First-principles data

Compound  Space group  Theory  Density [g/cm³]  Energy above competing phases [meV/atom]  Cohesive energy [eV/atom]  States at Fermi level [per eV per atom]
KZrS2  R-3m  r2SCAN  3.59  2  4.87  0.41